[r2SCAN meta-GGA] vanadium chromium silicide (V₅CrSi₂) (P4̄m2), (110) surface, terminated by 2 Si over 2 V and, on the other side, terminated by 2 V over VCr: surface energy averaged over both terminations = 2.69 J m-2, directionally averaged mean tensile surface stress f = 1.7 N/m
[r2SCAN meta-GGA] LaB₂C₂ (001) (P4/mbm), terminated by La over B₂C₂ and, on the other side, terminated by B₂C₂ over La: surface energy averaged over both terminations = 1.79 J m-2, directionally averaged mean tensile surface stress f = 1.2 N/m
[r2SCAN meta-GGA] Nd-Cu-Al compound NdCu₄Al₈ (I4/mmm), (100) surface, terminated by a half layer of Al over Al and 4 Cu and, on the other side, terminated by a half layer of Al over NdAl₄: surface energy averaged over both terminations = 1.18 J m-2, directionally averaged mean tensile surface stress f = 2.2 N/m
[r2SCAN meta-GGA] barium lutetium oxide (Ba₃Lu₄O₉) (R3), (101̄1) surface, terminated by 2 O over Ba: surface energy averaged over both terminations = 1.45 J m-2, ESS − EV (filled surface states) = 0.22 eV, E_CBM − ESS (lowest unoccupied surface state) = 0.53 eV, directionally averaged mean tensile surface stress f = 0.5 N/m
[r2SCAN meta-GGA] zirconium platinum antimonide (Zr₆PtSb₂) (P6̄2m), (0001) surface, terminated by Zr₃Sb₂ over Zr₃Pt and, on the other side, terminated by Zr₃Pt over Zr₃Sb₂: surface energy averaged over both terminations = 1.78 J m-2, directionally averaged mean tensile surface stress f = 1.4 N/m
[r2SCAN+U] La5Mo2O12 (P1), (010) surface, ending in 2 La over 4 O: surface energy averaged over both terminations = 1.18 J m-2, directionally averaged mean tensile surface stress f = 0.3 N/m
[r2SCAN meta-GGA] CdZn4S5 (P3m1), (01-11) surface, ending in Cd over S, Cd (out of CdZn) and S and, on the other side, ending in Zn (out of CdZn) over S, Zn and S: surface energy averaged over both terminations = 0.54 J m-2, directionally averaged mean tensile surface stress f = 0.3 N/m
[r2SCAN meta-GGA] calcium tin sulfide (Ca₃SnS₄) (P4/mmm), (111) surface, terminated by CaS over CaS and CaS and, on the other side, terminated by SnS over CaS: surface energy averaged over both terminations = 0.45 J m-2, directionally averaged mean tensile surface stress f = 0.6 N/m
[r2SCAN meta-GGA] palladium gallium phosphide (Pd₅GaP) (P4/mmm), (001) surface, terminated by 2 Pd over P and, on the other side, terminated by PdGa over 2 Pd: surface energy averaged over both terminations = 1.42 J m-2, directionally averaged mean tensile surface stress f = 1.8 N/m
[r2SCAN meta-GGA] ordered In₀.₅Ga₀.₅N (101) (I4̄2d), terminated by a half layer of N over In: surface energy averaged over both terminations = 2.30 J m-2, ESS − EV (filled surface states) = 0.46 eV, directionally averaged mean tensile surface stress f = 0.8 N/m
[r2SCAN+U] strontium chromium molybdenum oxide (Sr₃Cr₂MoO₉) (P3̄m1), (101̄1) surface, terminated by SrO over CrO₂, SrO and MoO₂ and, on the other side, terminated by CrO₂ over SrO and MoO₂: surface energy averaged over both terminations = 1.48 J m-2, ESS − EV (filled surface states) = 0.85 eV, directionally averaged mean tensile surface stress f = -0.5 N/m
[r2SCAN meta-GGA] Sc-Au-Zn compound Sc₂AuZn (P4/mmm), (001) surface, terminated by AuZn over 2 Sc and, on the other side, terminated by 2 Sc over AuZn: surface energy averaged over both terminations = 1.67 J m-2, directionally averaged mean tensile surface stress f = 1.3 N/m
[r2SCAN meta-GGA] gadolinium hydride (GdH₂) (Fm3̄m), (100) surface, terminated by 2 H over Gd and, on the other side, terminated by Gd over 2 H: surface energy averaged over both terminations = 1.61 J m-2, directionally averaged mean tensile surface stress f = 1.0 N/m
[r2SCAN meta-GGA] Mo-Sn compound MoSn₂ (P6₂22), (0001) surface, terminated by Sn over 2 Mo and, on the other side, terminated by 2 Sn over Sn: surface energy averaged over both terminations = 1.16 J m-2, directionally averaged mean tensile surface stress f = 1.1 N/m
[r2SCAN meta-GGA] Gd₂CBr (101̄1) (P6₃/mmc), terminated by Br over Gd and C and, on the other side, terminated by Gd over C: surface energy averaged over both terminations = 1.04 J m-2, directionally averaged mean tensile surface stress f = 1.0 N/m
[r2SCAN meta-GGA] titanium aluminum silicide (Ti₆AlSi) (P6̄m2), (101̄0) surface, terminated by 2 Ti over TiAl and, on the other side, terminated by 2 Ti over TiSi: surface energy averaged over both terminations = 2.23 J m-2, directionally averaged mean tensile surface stress f = 1.6 N/m
[r2SCAN meta-GGA] samarium manganese phosphide (Sm₂Mn₁₂P₇) (P6̄), (101̄0) surface, terminated by Mn over P and Sm and, on the other side, terminated by MnP over Mn: surface energy averaged over both terminations = 1.49 J m-2, directionally averaged mean tensile surface stress f = 0.0 N/m
[r2SCAN meta-GGA] chromium carbide (Cr₃C₂) (Cmcm), (001) surface, terminated by CrC over Cr and, on the other side, terminated by Cr over C: surface energy averaged over both terminations = 2.18 J m-2, directionally averaged mean tensile surface stress f = 0.7 N/m
[r2SCAN meta-GGA] silver iron sulfide (AgFeS₂) (I4̄2d), (101) surface, terminated by S over Fe and, on the other side, terminated by Ag over S: surface energy averaged over both terminations = 0.56 J m-2, directionally averaged mean tensile surface stress f = -0.1 N/m
[r2SCAN meta-GGA] dysprosium chromium silicide (DyCr₂Si₂) (I4/mmm), (001) surface, terminated by Dy over Si and, on the other side, terminated by Si over 2 Cr: surface energy averaged over both terminations = 2.12 J m-2, directionally averaged mean tensile surface stress f = -0.5 N/m
[r2SCAN meta-GGA] copper iron sulfide (Cu₃FeS₄) (I4̄2m), (112) surface, terminated by 0.5 S (out of 4 S) over Cu₃Fe and, on the other side, terminated by 3.5 S (out of 4 S) over Cu₃Fe: surface energy averaged over both terminations = 0.62 J m-2, directionally averaged mean tensile surface stress f = -0.7 N/m
[r2SCAN meta-GGA] scandium rhodium telluride (Sc₆RhTe₂) (P6̄2m), (112̄0) surface, terminated by 2 Sc over RhTe₂ and, on the other side, terminated by Sc over 2 Sc: surface energy averaged over both terminations = 0.95 J m-2, directionally averaged mean tensile surface stress f = 0.5 N/m
[r2SCAN meta-GGA] Co3Ga2Ge (Cmmm), (110) surface, ending in Ga over Co and Ge and, on the other side, ending in Co over Ga, Co and Ge: surface energy averaged over both terminations = 1.75 J m-2, directionally averaged mean tensile surface stress f = 1.9 N/m
[r2SCAN meta-GGA] LaNiSi2 (Cmcm), (010) surface, ending in half a plane of La over Ni and, on the other side, ending in half a plane of La over Si: surface energy averaged over both terminations = 1.64 J m-2, directionally averaged mean tensile surface stress f = 0.8 N/m
[r2SCAN meta-GGA] HfCuSiAs (001) (P4/nmm), terminated by 2 Cu over As and, on the other side, terminated by As over Hf: surface energy averaged over both terminations = 1.45 J m-2, directionally averaged mean tensile surface stress f = 1.8 N/m
[r2SCAN meta-GGA] hexagonal elpasolite Cs₂NaAlF₆ (0001), terminated by a half layer of Na over Cs and, on the other side, terminated by a half layer of Na over CsF₃: surface energy averaged over both terminations = 0.48 J m-2, ESS − EV (filled surface states) = 0.44 eV, directionally averaged mean tensile surface stress f = 0.0 N/m
[r2SCAN+rVV10] W3MoSe4S4 (P-6m2), (0001) surface, ending in Se over Mo and, on the other side, ending in S over W, S, Se and W: surface energy averaged over both terminations = 0.20 J m-2, cleavage energy = 24.7 meV/Å^2, directionally averaged mean tensile surface stress f = 0.0 N/m
[r2SCAN meta-GGA] calcium copper ruthenium oxide (CaCu₃Ru₄O₁₂) (Im3̄), (211) surface, terminated by O over CaRu (out of CaCuRu₂), O, O and O and, on the other side, terminated by O over CuRu (out of CaCuRu₂) and O: surface energy averaged over both terminations = 1.52 J m-2, directionally averaged mean tensile surface stress f = 1.0 N/m
[r2SCAN meta-GGA] Pd-Pt-Zn compound PdPtZn (Pm), (100) surface, terminated by Pd over Zn and Pd and, on the other side, terminated by Zn over Pt: surface energy averaged over both terminations = 1.55 J m-2, directionally averaged mean tensile surface stress f = 1.5 N/m
[r2SCAN meta-GGA] huntite (CaMg₃(CO₃)₄), (112̄3) surface, terminated by a half layer of O over a half layer of C, Ca, a half layer of O, O, O, a half layer of Mg, C, 2 O, 2 O (out of 3 O) and Mg and, on the other side, terminated by O (out of 3 O) over a half layer of Mg, C, 2 O, a half layer of O, O, a half layer of C, Mg, 3 O, a half layer of O and C: surface energy averaged over both terminations = 0.74 J m-2, ESS − EV (filled surface states) = 0.64 eV, directionally averaged mean tensile surface stress f = 0.7 N/m
[r2SCAN meta-GGA] hafnium titanium nickel antimonide (HfTi₂Ni₄Sb₄) (I4̄2m), (001) surface, terminated by HfSb₂ over 2 Ni and, on the other side, terminated by 2 Ni over Sb: surface energy averaged over both terminations = 1.74 J m-2, directionally averaged mean tensile surface stress f = 1.1 N/m
[r2SCAN+rVV10] Ag₂CdGeTeSe₃ (110) (Cm), terminated by a half layer of Se over Cd and, on the other side, terminated by a half layer of Se over Ag and Se: surface energy averaged over both terminations = 0.51 J m-2, directionally averaged mean tensile surface stress f = 0.3 N/m